Crystal  Space group  Method  Remark  Formation energy [eV atom⁻¹]  measured
MgGeO2I2  Pmm2, No. 25  PBE+D3(BJ)  -  -1.40  -
ZnCdGe2O6  R3  DFT (PBE)  -  -1.47  -
Pb2Sn2TeSSe2  P4/mmm  r²SCAN+rVV10  -  -0.49  -
Ti3MoSi3Ge  Pm, No. 6  PET-MAD-S 1.6 (machine-learned potential)  -  -0.41  -
Mg2CdZn3O6  Cm, No. 8  MACE-MPA-0 (machine-learned potential)  -  -1.87  -
Hf2NbCN2  Immm, No. 71  WC  doubtful: it includes the strain energy of another functional's geometry  -1.62  -
BaCl2  P-62m, No. 189  PET-OMAD-S+D3(BJ) (machine-learned potential)  -  -2.74  BaCl2 (Pnma): formation enthalpy -855 kJ/mol, or -2.954 eV/atom (298 K)
ScPdSn  F-43m  MACE-MPA-0 (machine-learned potential)  -  -0.84  -